Task: estimate the DFT (PBEsol) result for N2NaTa [R-3m] (biaxial ε_∥ = +3%, (0001) plane).
Answer: strain energy per atom 30.48 meV atom⁻¹ and mean in-plane normal stress in the tension-positive convention 13.21 GPa

Q: What does DFT-LDA give for CdO2Sn [I4mm]?
A: The elastic constant C33 is 178.4 GPa, the elastic constant C44 is 22.66 GPa and the Poisson's ratio ν_H in the Hill approximation is 0.383.

Q: What does DFT (PBE) give for TaNbP2 [P-6m2]?
A: The density of states within about 0.2 eV of the Fermi energy is 0.187 states/eV per atom.

Task: estimate the PET-OMAD-S (machine-learned potential) result for Al2GaN3 [Cm] (biaxial ε_∥ = -1.5%, (010) plane).
Answer: strain energy per atom 5.803 meV atom⁻¹ and mean in-plane normal stress in the tension-positive convention -5.706 GPa

Task: estimate the PW91 result for Al2RhRu [P4/mmm].
Answer: density of states within about 0.2 eV of the Fermi energy 0.432 states/eV per atom and mean Fermi speed 5.192 10⁵ m/s

Task: estimate the DFT (PBEsol) result for Mn3Sn [P63/mmc] (biaxial ε_∥ = +1.6%, (0001) plane).
Answer: a-axis length 5.451 Å, length of lattice vector c 4.210 Å, theoretical density 8.690 g/cm³, mean nearest-neighbour (NN) spacing 2.514 Å, shortest Sn nearest-neighbour distance 2.729 Å and longest Sn–neighbour distance in the first coordination sphere 2.731 Å

Q: What does DFT (PBEsol) give for CdF4Zn [Cmmm]?
A: The bulk modulus K is 100 GPa.

Task: estimate the DFT (PBE) result for CFeRuTe [Pmn21] (remark: not the ground state).
Answer: total magnetic moment per atom 0.34 μ_B/atom

Q: What does DFT (PBE) give for Ba2Cl2N2Si [C2/m] (lattice fixed to that of Sr2SiN2Cl2)?
A: The lowest zone-center optical phonon frequency (negative if imaginary) is 70.56 cm^-1, the orientationally averaged electronic relative permittivity ε_r,∞ is 3.883 and the orientationally averaged refractive index in the long-wavelength limit is 1.970.

Task: estimate the DFT (PBEsol) result for barium titanium trisulfide [R3m].
Answer: theoretical density 4.278 g/cm³, mean nearest-neighbour (NN) spacing 2.501 Å, a-axis length 6.752 Å, length of lattice vector c 8.300 Å and minimum distance from Ti to any other atom 2.292 Å

Q: What does PET-MAD-S 1.6 (machine-learned potential) give for AgF6Na5 [P2/m]?
A: The average volume per atom is 12.7 A^3/atom.

Q: What does DFT (PBEsol) give for O6PbSrTi2 [Amm2] (lattice fixed to that of BaSrTi2O6) (remark: doubtful)?
A: The orientationally averaged effective hole mass (harmonic average) is 1.450 m0.